At the r²SCAN level, LiSi2As3 (Imm2) shows a Voigt–Reuss–Hill shear modulus of 31.59 GPa, a VRH-averaged elastic modulus E of 80.05 GPa, a Hill-averaged Poisson ratio of 0.267, a v_L (polycrystal) of 5.180 km s⁻¹, an aggregate shear-wave velocity V_S of 2.920 km s⁻¹ and a θ_D from the mean sound velocity of 347.8 K.

At the PET-OMat-S (machine-learned potential) level, NbMoSi (niobium molybdenum silicide) (P-62m) shows a Voigt–Reuss–Hill shear modulus of 111.7 GPa, a VRH-averaged elastic modulus E of 284.2 GPa, a C11 of 361.1 GPa, a C12 of 137.5 GPa, a C13 of 146.7 GPa and a C33 of 299.2 GPa.

At the r²SCAN level, Sr2GaGeN (P21/m) shows a Voigt–Reuss–Hill shear modulus of 36.46 GPa, a VRH-averaged elastic modulus E of 89.08 GPa, a Hill-averaged Poisson ratio of 0.222, a v_L (polycrystal) of 4.657 km s⁻¹, an aggregate shear-wave velocity V_S of 2.785 km s⁻¹ and a θ_D from the mean sound velocity of 320.6 K.

At the MACE-MPA-0 (machine-learned potential) level, CdCo2F6 (cadmium cobalt fluoride) (P-31m) shows a Voigt–Reuss–Hill shear modulus of 27.79 GPa, a VRH-averaged elastic modulus E of 74.24 GPa, a C11 of 114.9 GPa, a C12 of 61.39 GPa, a C13 of 61.43 GPa and a C33 of 86.87 GPa.

According to MACE-MPA-0 (machine-learned potential), intermetallic La3RuSn (P21/m) has a Voigt–Reuss–Hill shear modulus of 14.64 GPa, a VRH-averaged elastic modulus E of 38.93 GPa, a Hill-averaged Poisson ratio of 0.329, a v_L (polycrystal) of 2.836 km s⁻¹, an aggregate shear-wave velocity V_S of 1.431 km s⁻¹ and a θ_D from the mean sound velocity of 154.5 K.

At the MACE-MPA-0+D3(BJ) (machine-learned potential) level, Bi3SbSe4Cl4 (Cm) shows a Voigt–Reuss–Hill shear modulus of 7.84 GPa, a VRH-averaged elastic modulus E of 20.43 GPa, a maximum phonon frequency at Γ (simulation cell) of 197.7 cm⁻¹, an excess enthalpy over a mechanical mixture of P21/m SbSeCl and P21/m BiSeCl of 0.994 meV/atom and a Hill-averaged Poisson ratio of 0.303.

According to vdW-DF2, black elemental phosphorus (Cmce) has a Voigt–Reuss–Hill shear modulus of 14.20 GPa, a VRH-averaged elastic modulus E of 36.37 GPa and a Hill-averaged Poisson ratio of 0.280. Experimentally, it has a Young's modulus of 46 GPa (black phosphorus, suspended few-layer flakes 4-30 nm thick, in high vacuum, AFM nanoindentation). Experimentally, P (white, I-43m) has a shear modulus of 1.77 GPa and a Poisson's ratio of 0.335.

According to SevenNet-l3i5+D3(BJ) (machine-learned potential), GeSSe (P21/c) has a Voigt–Reuss–Hill shear modulus of 8.89 GPa, a VRH-averaged elastic modulus E of 22.54 GPa, a maximum phonon frequency at Γ (simulation cell) of 392.3 cm⁻¹ and a Hill-averaged Poisson ratio of 0.268.

At the MACE-MPA-0 (machine-learned potential) level, intermetallic V3Mo3Al (P-1) shows a Voigt–Reuss–Hill shear modulus of 79.06 GPa, a VRH-averaged elastic modulus E of 212.4 GPa, a Hill-averaged Poisson ratio of 0.344, a v_L (polycrystal) of 6.604 km s⁻¹, an aggregate shear-wave velocity V_S of 3.224 km s⁻¹ and a θ_D from the mean sound velocity of 441.3 K.

At the SevenNet-0 (machine-learned potential) level, ordered Sr0.5Ca0.5Y2O4 (Amm2) shows a Voigt–Reuss–Hill shear modulus of 38.87 GPa, a VRH-averaged elastic modulus E of 104.3 GPa, a maximum phonon frequency at Γ (simulation cell) of 575.9 cm⁻¹, an excess enthalpy over a mechanical mixture of Cmcm SrY2O4 and Cmcm CaY2O4 of 1.292 meV/atom, a Hill-averaged Poisson ratio of 0.342 and a v_L (polycrystal) of 5.768 km s⁻¹.

According to PET-OMAD-S (machine-learned potential), Sc4As2PS (Imma) has a Voigt–Reuss–Hill shear modulus of 57.93 GPa, a VRH-averaged elastic modulus E of 142.9 GPa, a maximum phonon frequency at Γ (simulation cell) of 304.6 cm⁻¹, an excess enthalpy over a mechanical mixture of Cmmm Sc4As3S and Cmmm Sc4P3S of 5.436 meV/atom, a Hill-averaged Poisson ratio of 0.234 and a v_L (polycrystal) of 6.189 km s⁻¹.

According to MACE-MPA-0 (machine-learned potential), ordered YGa0.2Al0.8 (P4/mmm) has a Voigt–Reuss–Hill shear modulus of 35.89 GPa, a VRH-averaged elastic modulus E of 90.72 GPa, a C11 of 90.48 GPa, a C12 of 50.69 GPa, a C13 of 51.34 GPa and a C33 of 88.70 GPa.

At the MACE-MPA-0 (machine-learned potential) level, Al2SnTe (aluminum tin telluride) (I-42d) shows a Voigt–Reuss–Hill shear modulus of 17.03 GPa, a VRH-averaged elastic modulus E of 45.43 GPa, a C11 of 61.43 GPa, a C12 of 39.24 GPa, a C13 of 36.88 GPa and a C33 of 60.71 GPa.

According to PET-OMAD-S (machine-learned potential), SrPb3Ge2Se8 (C2) has a Voigt–Reuss–Hill shear modulus of 11.51 GPa, a VRH-averaged elastic modulus E of 29.92 GPa, a maximum phonon frequency at Γ (simulation cell) of 267.0 cm⁻¹, an excess enthalpy over a mechanical mixture of Ama2 Sr2GeSe4 and Ama2 Pb2GeSe4 of -5.366 meV/atom, a Hill-averaged Poisson ratio of 0.300 and a v_L (polycrystal) of 2.508 km s⁻¹.

At the MACE-MPA-0 (machine-learned potential) level, BaMgSe2O8 (R-3) shows a Voigt–Reuss–Hill shear modulus of 24.68 GPa, a VRH-averaged elastic modulus E of 61.86 GPa, a C11 of 98.88 GPa, a C12 of 31.00 GPa, a C13 of 27.51 GPa and a C33 of 41.79 GPa.

According to PET-OMat-S (machine-learned potential), intermetallic Ca3Mg4 (P63/m) has a Voigt–Reuss–Hill shear modulus of 6.72 GPa, a VRH-averaged elastic modulus E of 18.43 GPa, a C11 of 29.06 GPa, a C12 of 22.43 GPa, a C13 of 16.27 GPa and a C33 of 46.43 GPa.